Ni(NO3)2 in I41/a (double counting: following, kelvin: 600) was studied in r2SCAN+DMFT at 600 K, paramagnetic, where its paramagnetic DMFT band gap equals 4.2 eV, its largest long-time local moment (z component, paramagnetic DMFT) equals 1.87 Bohr magnetons and its largest DMFT instantaneous local moment m$_{inst}$ along the spin quantisation axis equals 1.91 Bohr magnetons.
Within r2SCAN+DMFT at 600 K with a fixed double counting, paramagnetic, HfFeSi in Pnma (double counting: fixed, kelvin: 600) is found to have a paramagnetic DMFT band gap of 0.0 eV.
Ni$_6$RuZn in Fm$\bar{3}$m (double counting: fixed, kelvin: 600) was studied in r2SCAN+DMFT at 600 K with a fixed double counting, paramagnetic, where its paramagnetic DMFT band gap equals 0.0 eV.
CuHfF7 in P21 (double counting: following, kelvin: 600) was studied in r2SCAN+DMFT at 600 K, paramagnetic, where its paramagnetic DMFT band gap equals 4.9 eV, its largest long-time local moment (z component, paramagnetic DMFT) equals 1.79 Bohr magnetons and its largest DMFT instantaneous local moment m$_{inst}$ along the spin quantisation axis equals 1.84 Bohr magnetons.
hexagonal Laves phase Mn$_2$Co$_3$Ge in P6$_3$/mmc (double counting: fixed, kelvin: 600) was studied in r2SCAN+DMFT at 600 K with a fixed double counting, paramagnetic, where its paramagnetic DMFT band gap equals 0.0 eV, its largest long-time local moment (z component, paramagnetic DMFT) equals 3.54 Bohr magnetons and its largest DMFT instantaneous local moment m$_{inst}$ along the spin quantisation axis equals 3.71 Bohr magnetons.
YMn3SnB in P6/mmm (double counting: fixed, kelvin: 600) was studied in r2SCAN+DMFT at 600 K with a fixed double counting, paramagnetic, where its paramagnetic DMFT band gap equals 0.0 eV.
Fe$_2$Pt in I4/mmm (double counting: fixed, kelvin: 600) was studied in r2SCAN+DMFT at 600 K with a fixed double counting, paramagnetic, where its paramagnetic DMFT band gap equals 0.0 eV.
Within r2SCAN+DMFT at 600 K with a fixed double counting, paramagnetic, Y$_2$Co$_9$Si in Immm (double counting: fixed, kelvin: 600) is found to have a paramagnetic DMFT band gap of 0.0 eV.
CoPd$_2$ in Immm (double counting: fixed, kelvin: 600) was studied in r2SCAN+DMFT at 600 K with a fixed double counting, paramagnetic, where its paramagnetic DMFT band gap equals 0.0 eV, its largest long-time local moment (z component, paramagnetic DMFT) equals 1.80 Bohr magnetons and its largest DMFT instantaneous local moment m$_{inst}$ along the spin quantisation axis equals 1.97 Bohr magnetons.
ReRuSiO8 in C2221, #20 (u: 8.0, double counting: following, kelvin: 600) was studied in r2SCAN+DMFT at 600 K with U = 8 eV, paramagnetic, where its paramagnetic DMFT band gap equals 0.0 eV and its largest DMFT instantaneous local moment m$_{inst}$ along the spin quantisation axis equals 2.36 Bohr magnetons.
MnFeSi in P$\bar{6}$2m (double counting: fixed, kelvin: 600) was studied in r2SCAN+DMFT at 600 K with a fixed double counting, paramagnetic, where its paramagnetic DMFT band gap equals 0.0 eV, its largest long-time local moment (z component, paramagnetic DMFT) equals 2.52 Bohr magnetons and its largest DMFT instantaneous local moment m$_{inst}$ along the spin quantisation axis equals 2.93 Bohr magnetons.
Within r2SCAN+DMFT at 600 K with a fixed double counting, paramagnetic, C14 MgCo$_2$ in P6$_3$/mmc (double counting: fixed, kelvin: 600) is found to have a paramagnetic DMFT band gap of 0.0 eV.